DFT (PBE) gives TiW<sub>2</sub> (space group Cmmm, no. 65) (+1.5% (001) biaxial strain) a mean density of states in a window of roughly ±0.2 eV centred on E<sub>F</sub> of 1.006 states/eV per atom, an elastic strain energy of 6.595 meV/atom and an average in-plane stress (σ<sub>xx</sub> + σ<sub>yy</sub>)/2 (tensile > 0) of 4.343 GPa.